The (100) surface plane of intermetallic MnNi3 [I4/mmm, no. 139] (5.3 Å film) was studied in DFT (PBEsol), where its vacuum work function equals 4.8 eV. Within DFT-LDA, the (10-10) surface plane of intermetallic Hf3Au2CuAl3 [P-62m, no. 189] (5.8 Å film) is found to have a vacuum work function of 3.8 eV. The (110) surface plane of intermetallic VPd [P4/mmm, no. 123] (3.8 Å film) was studied in DFT (PBEsol), where its vacuum work function equals 4.5 eV. A (10-10)-cut slab of MgY3N (magnesium yttrium nitride) (about 8 Å thick ({211} on the underlying cubic axes), with La for the outermost Y) was studied in hybrid DFT (HSE06) (remark: doubtful: this k-mesh is coarse for a metal), where its vacuum work function equals 2.5 eV. Within HSE12s, an atomically thin sheet of Mo1 Se3 Sn1 Te1 [Pm, no. 6] (2 layers) (remark: doubtful) is found to have a vacuum work function of 5.7 eV. The (101) surface plane of intermetallic PtCuGa4 [P4/mmm, no. 123] (10.1 Å film) was studied in DFT (PBEsol), where its vacuum work function equals 4.3 eV. Within r²SCAN+SOC, the (110) surface plane of ordered Hf0.25Zr0.75N [P4/mmm, no. 123] (6.8 Å film) is found to have a vacuum work function of 2.1 eV. The (100) surface plane of Y4ScAs5 (yttrium scandium arsenide) [I4/m, no. 87] (9.0 Å film) was studied in DFT-LDA, where its vacuum work function equals 4.3 eV. Within DFT (PBEsol), the (110) surface plane of intermetallic FePd4 [I4/m, no. 87] (4.3 Å film) is found to have a vacuum work function of 4.9 eV. The (10-10) surface plane of TiMnGaC (titanium manganese gallium carbide) [P63mc, no. 186] (5.1 Å film) was studied in DFT (PBEsol), where its vacuum work function equals 4.3 eV. Within DFT (r2SCAN), the (100) surface plane of UPtGe (uranium platinum germanide) [Imm2, no. 44] (8.7 Å film) is found to have a vacuum work function of 4.0 eV. Within hybrid DFT (HSE06), a (100)-cut slab of La3PtTe2 (lanthanum platinum telluride) (about 9 Å thick (on the ordered crystal's own axes), with S for the outermost Te) is found to have a vacuum work function of 2.7 eV. The (11-20) surface plane of CsYbS2 (cesium ytterbium sulfide) [R-3m, no. 166] (7.9 Å film) was studied in DFT (PBEsol) (remark: doubtful: a missing or small moment may come from starting with too little spin, or none), where its vacuum work function equals 4.1 eV. Within DFT (r2SCAN), the (001) surface of Co2Ag2Cu [C2/m] (16.6 Å film) is found to have a vacuum work function of 4.2 eV. Within vdW-DF3-opt1, the (010) surface of Ni2AlP [P21/c] (8.2 Å film) is found to have a vacuum work function of 4.8 eV. Within r²SCAN+SOC, the (100) surface plane of intermetallic PdGa3 [Cmcm, no. 63] (8.5 Å film) is found to have a vacuum work function of 4.1 eV. The (110) surface plane of As1 C1 Zr3 [Cmcm, no. 63] (6.6 Å film) was studied in HISS, where its vacuum work function equals 3.3 eV. Within DFT (PBEsol), the (110) surface plane of intermetallic HfIrSn [F-43m, no. 216] (8.9 Å film) is found to have a vacuum work function of 4.1 eV. A (101)-cut slab of intermetallic Ba4CaZn (about 8 Å thick (on the ordered crystal's own axes), with La for the outermost Ba) was studied in DFT (r2SCAN), where its vacuum work function equals 2.7 eV. Within DFT (PBEsol), the (100) surface of AgAl [P4/nmm] (5.7 Å film) is found to have a vacuum work function of 4.3 eV. The (100) surface plane of intermetallic PdAu3In2 [C2/m, no. 12] (12.0 Å film) was studied in hybrid DFT (HSE06), where its vacuum work function equals 4.4 eV. The (10-10) surface of MgIr2 [P63/mmc] (8.9 Å film) was studied in hybrid DFT (HSE06), where its vacuum work function equals 4.1 eV. The (11-20) surface plane of Ta3TiC4 (tantalum titanium carbide) [R-3m, no. 166] (6.2 Å film) was studied in DFT (PBEsol), where its vacuum work function equals 4.3 eV. Within DFT (r2SCAN), the (100) surface of WRh3 [Pmmn] (10.8 Å film) is found to have a vacuum work function of 5.1 eV.